DFT results

Au2K2SSe3 [Amm2] was studied in r2SCAN, where its volume equals 27.2 Å³/atom.

Within PBEsol, Au2BiIn [Pm] (at 4 GPa) is found to have a lattice constant a of 3.904 Å, a lattice constant b of 4.120 Å, a lattice constant c of 5.656 Å, a density of 13.91 g/cm³, a mean distance to the nearest neighbour of 2.825 Å and a shortest distance from Au to its first shell of neighbours of 2.815 Å.

CrGa2N3 [C2/m] was studied in HSE06, where its calculated band gap equals 2.36 eV.

Ge2NiF6 [P-3] was studied in HSEsol, where its largest spin moment on one atom equals 1.807 μB.

HfNbC2 [P-6m2] was studied in r2SCAN (remark: doubtful: two programs disagree under PBEsol; without LO-TO splitting), where its highest zone-center phonon frequency equals 677 cm-1.

Cd2Mg2STe3 [P3m1] was studied in r2SCAN+SOC, where its mean electron effective mass equals 0.17 m_e.

Within r2SCAN, LaP2Ti [R-3m] is found to have a density of 4.993 g/cm³, a mean distance to the nearest neighbour of 2.669 Å, a lattice constant a of 3.855 Å, a lattice constant c of 19.28 Å and a mean distance from the Ti site to its 6 nearest neighbours of 2.582 Å.

Within evGW0@PBEsol, Tl2MgGeS4 [I-42m] is found to have a calculated band gap of 1.75 eV.